Computed values

## hexagonal La4NS3Cl3 in P63mc, no. 186
r2SCAN meta-GGA results
static dielectric constant: 16.3